Formula  System  Method  Site-projected magnetic moment of the Mg (atomic spheres) at 5.68 fs [μ_B]  Site-projected magnetic moment of the Mg (atomic spheres) at 11.53 fs [μ_B]  Site-projected magnetic moment of the Mg (atomic spheres) at 16.58 fs [μ_B]  Site-projected magnetic moment of the Mg (atomic spheres) at 22.86 fs [μ_B]  Site-projected magnetic moment of the Mg (atomic spheres) at 29.65 fs [μ_B]  Site-projected magnetic moment of the Mg (atomic spheres) at 36.03 fs [μ_B]
initially clean MgO(100) in which O is replaced by 2 Cl, 5.7 per square nanometre  recoil ejection of Mg from the surface, individual trajectory of magnesium recoiling perpendicularly outward from 1.42 Å below the slab's highest atom, initial kinetic energy 11.52 eV, 6 Mg–Cl bonds to the surface, 0 K, 1.41 nm² cell  r2SCAN molecular dynamics  0.00  0.00  0.00  0.00  0.00  0.00